First-principles data

We ran rev-vdW-DF2//r2SCAN+rVV10 on dicobalt hexacarbonyl tert-butylacetylene adsorbed on bare MgO(100) (0.71 intact molecules per nm²) (remark: not checked against measurements) and found that its E_ads (negative for stable adsorption) is -0.78 eV.
When SiMe4 adsorbed on bare Ti(0001) (0.84 intact molecules per nm²) is calculated with rev-vdW-DF2 (remark: the same calculation in r2SCAN+rVV10 missed its lab check; the program warned about an electronic state), the E_ads (negative for stable adsorption) is -0.62 eV.
When H2S on clean monoclinic HfO2(001) (0.95 intact molecules per nm²) is calculated with HSE06-D3//r2SCAN+rVV10 (remark: not checked against measurements; the surface is metastable, as it has a lower form; at best metastable, as a reacted form is lower in r2SCAN+rVV10), the E_ads (negative for stable adsorption) is -1.10 eV.
When iPrOH adsorbed on a free monolayer of WSe2 (0.66 intact molecules per nm²) is calculated with rev-vdW-DF2//r2SCAN+rVV10 (remark: not checked against measurements), the E_ads (negative for stable adsorption) is -0.30 eV.
When HNEtMe adsorbed on fluorinated α-Al2O3(0001), with 15.3 bridging F per nm² (0.73 intact molecules per nm²) is calculated with r2SCAN+rVV10 (remark: not checked against measurements), the E_ads (negative for stable adsorption) is -0.39 eV.
We ran optB88-vdW//rev-vdW-DF2 on SiF3I(ads) on the mixed Mo–Si termination of tetragonal MoSi2(110) (remark: the same calculation in rev-vdW-DF2 missed its lab check) and found that its adsorption energy (negative values indicate binding) is -0.84 eV and its formation energy referenced to gas-phase HF, SiH4, HI and H2 is -5.44 eV.
When SiH2(NEt2)2 adsorbed on dried amorphous SiO2, with strained, exposed Si and 1.4 free OH per nm² (0.69 intact molecules per nm²) is calculated with HSE06-D3//r2SCAN+rVV10 (remark: the same calculation in r2SCAN+rVV10 missed its lab check; one small patch, and a learned potential made the glass; the surface is metastable, as it has a lower form; at best metastable, as a reacted form is lower in r2SCAN+rVV10), the E_ads (negative for stable adsorption) is -1.85 eV.
When ethanol on the clean Ru(0001) surface (0.99 intact molecules per nm²) is calculated with RPA@PBEsol//r2SCAN+rVV10 (remark: this method missed its lab check), the E_ads (negative for stable adsorption) is -0.65 eV.
When 1,2,4-triazole adsorbed on hydroxylated monoclinic ZrO2(-111), with 4.5 bridging OH per nm² (coverage 0.75 per nm², intact) is calculated with r2SCAN+rVV10 (remark: not checked against measurements), the E_ads (negative for stable adsorption) is -1.46 eV.
We ran RPA@PBEsol//r2SCAN+rVV10 on Me3Al adsorbed on Ge(100)-(2×1) terminated by one Cl on each dimer atom (0.78 intact molecules per nm²) (remark: not checked against measurements; counts from the monomer, though the vapour can be largely dimers; at best metastable, as a reacted form is lower in r2SCAN+rVV10) and found that its E_ads (negative for stable adsorption) is -0.28 eV.
When RhCl(PF3)2 on the (111) surface of rhodium precovered with 6.4 chlorine atoms per nm² (slab cell with a surface area of 1.57 nm²) is calculated with r2SCAN+rVV10//rev-vdW-DF2 (remark: the same calculation in rev-vdW-DF2 missed its lab check on clean surfaces; the slab's lower magnetic state isn't used), the adsorption energy (negative values indicate binding) is -2.14 eV.
When MoO2Cl2 adsorbed on Si(100)-(2×1) with one OH and one H per dimer, all OH on the same side of the row (0.85 intact molecules per nm²) is calculated with RPA@PBEsol//r2SCAN+rVV10 (remark: not checked against measurements; at best metastable, as a reacted form is lower in r2SCAN+rVV10), the E_ads (negative for stable adsorption) is -0.76 eV.
We ran r2SCAN+rVV10//rev-vdW-DF2 on SiBr3CH3 adsorbed on Si-terminated tetragonal WSi2(112) (remark: the same calculation in rev-vdW-DF2 missed its lab check) and found that its adsorption energy (negative values indicate binding) is -0.54 eV and its formation energy referenced to gas-phase CH4, SiH4, HBr and H2 is -2.89 eV.
When the CuF/Cu(111) adsorption system is calculated with RPBE//rev-vdW-DF2 (remark: the same calculation in rev-vdW-DF2 missed its lab check), the adsorption energy (negative values indicate binding) is -1.78 eV and the formation energy, ΔE_form, using solid Cu, HF gas and H2 gas as references is 0.76 eV.
When MoOCl4 adsorbed on diamond(100)-(2×1), with one H on each dimer atom (coverage 0.99 per nm², intact) is calculated with RPBE-D3//r2SCAN+rVV10 (remark: not checked against measurements; the gap nearly closes, so it's sensitive to the cell and method), the E_ads (negative for stable adsorption) is -0.92 eV.
We ran r2SCAN+rVV10 on WF6 adsorbed on bare Mo(110) (coverage 0.89 per nm², intact) (remark: this method missed its lab check; partly dissociated, with a bond stretched by over 18%; at best metastable, as a reacted form is lower in r2SCAN+rVV10) and found that its E_ads (negative for stable adsorption) is -2.85 eV.